r²SCAN+rVV10 on rescaled rev-vdW-DF2 geometries predicts that an interstitial N atom beneath the Pt(111) surface (2.1 nitrogen atoms per nm², in the most stable of the sites lying up to 2.15 Å under the surface) (remark: the same calculation in rev-vdW-DF2 missed its lab check on pure metals) has an incorporation energy of N with μ_N = E(NH3) − 3/2 E(H2) (gas-phase molecules, negative when exothermic) of 1.73 eV and a relative energy vs. surface N of 0.64 eV.